Simulation summary

With evGW0@r2SCAN, we obtain for Hg2 S1 Se2 Sn4 Te3 [No. 6] a median energy of optical transitions of 2.509 eV.
Calculations on S3 Sc1 Y1 [No. 63] with PBEsol yield a median energy of optical transitions of 4.521 eV.